Task: estimate the LAK on r2SCAN geometries result for Si₃Ge in the P-4m2 structure with 2.08% substitution of Ge by As (2.5×10²⁰ cm⁻³) (atomically ordered alloy, neutral dopants on a regular lattice, r2SCAN cell of the dopant-free crystal, SOC off) (remark: the same calculation in HSE06 missed its lab check; the sampled k-points may miss some valleys).
Answer: Fermi level above the valence band edge 1.111 eV, optical effective mass of the electrons 0.456 m_e and unscreened plasma energy 0.872 eV

Task: estimate the ωB97M-V//ωB97X-D3(BJ) result for the gas-phase dissociation SnMe(OH)2⁺ → Sn(OH)2⁺ + CH3 (remark: not checked against measurements).
Answer: dissociation energy at 0 K 3.05 eV

Q: What does PBE0-D3(BJ) give for the gas-phase reaction WCp2H2 → WCpH2 + Cp?
A: The shortest W-C distance to the leaving ligand in the reactant is 2.216 Å, the longest W-C distance to the leaving ligand in the reactant is 2.330 Å, the total Wiberg-Mayer bond order to the leaving ligand is 1.82, the Bader charge on the leaving ligand in the reactant is -0.46 e and the electronic dissociation energy to unrelaxed fragments is 676 kJ/mol.

Q: What does ωB97M-V//r2SCAN+rVV10 give for the etch step F2(g) → F (on a further Si) + F (on its neighbour Ge and the site's own Ge), with the surface's Ge-Ge (the named bond) parted (the first reaction of F2 near the Ge-Ge back bond of (*Ge)2(*SiH)GeH) on Si₀.₅Ge₀.₅(100)-(2×1), with one H on each dimer atom (1.22 nm² surface cell) (remark: not checked against measurements; one random arrangement of the alloy)?
A: The reaction energy (from the separated reactants to the product) is -5.20 eV.

Q: What does r2SCAN on r2SCAN+rVV10 geometries give for a free-standing (01-12) film of 8 cation layers cut from α (corundum, R-3c) Ga2O3 (indexed on a 5.0 × 5.0 × 13.4 Å cell, with 3 H2O taken up on each face per 27 Å² cell) (remark: the same calculation in r2SCAN+rVV10 missed its lab check)?
A: The surface energy (mean of both faces, relative to the crystal and free H2O at 0 K) is -0.62 J/m2 and the energy change from the bare film (per H2O taken up, negative if favorable) is -1.194 eV.

Task: estimate the r2SCAN+rVV10 result for Al(NEt2)3 adsorbed on bare Cu(111) (non-dissociative adsorption, θ = 0.67 nm⁻²).
Answer: deformation energy of the surface 0.33 eV, deformation energy of the adsorbate 1.70 eV, interaction energy of the deformed adsorbate and surface -4.15 eV and nonlocal dispersion term of the adsorption energy -1.25 eV

Task: estimate the HSE06 ΔSCF on r2SCAN+rVV10 geometries result for an O atom (in C9H23HfN2O; bonded to C and Hf; accepting an H bond from O) of the adsorbed product of the step O-Hf(NEtMe)3* + iPrOH → O-Hf(NEtMe)2(OiPr)* + HNEtMe (earlier: Hf(NEtMe)4 binds at O-H and loses NEtMe as HNEtMe) on α-cristobalite SiO2(101) with 4.9 single silanols per nm² (coverage 0.61 per nm²) (remark: not checked against measurements; the product may have lower forms).
Answer: core-level O 1s binding-energy shift (relative to O bonded to H and C in gaseous iPrOH) -2.00 eV

Task: estimate the r2SCAN-D4//PBE0-D3(BJ) result for the gas-phase reaction Al(CH3CH(CH2)CH3)2Cp → AlH(CH3CH(CH2)CH3)Cp + CH3C(CH2)CH3 (remark: the same calculation in ωB97M-V missed its lab check on main-group barriers).
Answer: activation enthalpy at 298 K (one step) 115.4 kJ/mol

Task: estimate the transition-state theory on ωB97M-V//PBE0-D3(BJ) result for the gas-phase reaction InCl2(NEt2) → InCl2(NHEt) + C2H4 (remark: not checked against measurements; the program warned about an electronic state).
Answer: log10 of the high-pressure rate constant in s⁻¹ (200 °C) -18.2, log10 of the high-pressure rate constant in s⁻¹ (300 °C) -12.7 and log10 of the high-pressure rate constant in s⁻¹ (400 °C) -8.7

Task: estimate the transition-state theory with Eckart tunneling on r2SCAN-D4//ωB97X-D3(BJ) result for the gas-phase abstraction SiH4 + O → SiH3 + OH (remark: a structure keeps a stray imaginary mode).
Answer: log10 of the rate constant in cm³ molecule⁻¹ s⁻¹ (100 °C, high-pressure limit) -9.2, log10 of the rate constant in cm³ molecule⁻¹ s⁻¹ (200 °C, high-pressure limit) -9.2, log10 of the rate constant in cm³ molecule⁻¹ s⁻¹ (300 °C, high-pressure limit) -9.2 and log10 of the rate constant in cm³ molecule⁻¹ s⁻¹ (400 °C, high-pressure limit) -9.2

Task: estimate the r2SCAN ΔSCF result for a carbon–vacancy defect pair (CS–VW) in 2H-WS₂ (2H polytype, at the measured lattice, charge -2, atom: W with 1 C at 2.25 Å and 5 S at 2.37 to 2.49 Å, 2.2 Å from the defect) (remark: such values missed their lab check, which had only other elements).
Answer: core-level W 4f binding-energy shift (relative to the perfect crystal) -0.91 eV, initial-state part of the W 4f shift (relative to the perfect crystal) -0.80 eV and final-state (screening) part of the W 4f shift (relative to the perfect crystal) -0.11 eV

Q: What does r²SCAN give for Sr₇Au₃ [P6₃mc, hexagonal] (r2SCAN-relaxed structure)?
A: The ballistic conductance per area (across the (0001) plane) is 0.200 ×10¹⁵ S/m², the ballistic conductance per area (across the (10-10) plane) is 0.182 ×10¹⁵ S/m², the ballistic conductance per area (across the (11-20) plane) is 0.183 ×10¹⁵ S/m² and the ballistic conductance per area (across the (10-11) plane) is 0.193 ×10¹⁵ S/m².